We ran DFT-PBE on Pb2TiSnO6 in Fm-3m (remark: doubtful) and found that its hole eff. mass (directional harmonic avg.) is 1.530 m0.

We ran hybrid DFT (HSE06) on AlVO4 in P-421m and found that its calculated min. direct gap is 2.178 eV.

When BaSrNb2O6 in P4/mmm is calculated with DFT-PBEsol, the electronic density of states near the Fermi level (within about 0.2 eV) is 0.253 states/eV per atom.

When Ge3Sn3N8 in P-6 is calculated with DFT-PBE (remark: doubtful), the hole eff. mass (directional harmonic avg.) is 1.918 m0.